Computed values

[r²SCAN] Sr2SnS3F2 (Pnma): mean Sr on-site force constant = 89 N/m, mean Sn on-site force constant = 239 N/m, mean S on-site force constant = 118 N/m, mean F on-site force constant = 67 N/m